Simulation summary

We ran WC on the (110) surface plane of RhPtCu4 [P4/mmm] (7.7-Å-thick slab) (remark: doubtful: it includes the strain energy of another functional's geometry) and found that its γ_surf is 2.06 J/m².
When Au10ZnAgSb2 [I4/mmm] is calculated with OFR2 (remark: doubtful: it includes the strain energy of another functional's geometry), the heat of formation is 0.01 eV per atom.